{"compound": "WAs2", "space_group": "C2/m", "system": "(110) surface, 12.4 Å film", "method": "DFT-PBE", "density of states within about 0.2 eV of the Fermi level [states/eV per atom]": 0.558}